First-principles data

CsCl-type cesium bromide was studied in r²SCAN, where its lattice constant a equals 4.325 Å, its density equals 4.367 g/cm³ and its mean distance to the nearest neighbour equals 3.746 Å. When CsBr (Pm-3m) is measured, a = 4.296 Å (CsCl type) and the density is 4.44 g/cm³ (Tl-activated scintillator).